Simulation summary

Task: estimate the r²SCAN+rVV10 result for CsAgZnCl4 (P2_1/m, #11).
Answer: average net Bader charge per Cs atom 0.88 e, average net Bader charge per Ag atom 0.61 e, average net Bader charge per Zn atom 1.15 e and average net Bader charge per Cl atom -0.66 e

Task: estimate the r²SCAN+rVV10 result for C7H10NO6P (P-1, #2).
Answer: E above hull 128 meV per atom, cohesive energy 4.86 eV/atom and ρ_calc 1.74 g/cc

Q: What does r²SCAN+U give for Fe2NbV3(PO4)6 (P1, #1)?
A: The main component V_zz of the EFG tensor at Nb is 3.05 ×10²¹ V/m², the (V_xx − V_yy)/V_zz at the Nb site is 0.55, the absolute value of the nuclear quadrupole coupling constant of niobium is 23.6 MHz and the highest nuclear quadrupole resonance frequency of niobium is 3.83 MHz.

Q: What does r²SCAN+rVV10 give for Ca2In2S5 (P-3m1, #164)?
A: The effective hole mass parallel to the ab plane is 0.90 mₑ.